Simulation summary

LAK ΔSCF on r²SCAN geometries run on amorphous In-Zn oxide (In:Zn = 1:2), Zn atom (neighbours O at 1.93, 1.97, 1.98 and 2.13 Å; nearest metal Zn at 2.78 Å; 2.7 Å from the defect) at interstitial H (charge +1; as a hydroxyl; nearest metals Zn at 2.5 Å, Zn at 2.5 Å, Zn at 2.7 Å, Zn at 2.7 Å and In at 2.8 Å) (remark: not checked against measurements; a learned potential made the glass; without the cell's charged background, about 0.2 eV higher per unit of positive charge) finished: Zn 2p core-level shift (CLS) from the mean Zn binding energy in the pristine film = 0.40 eV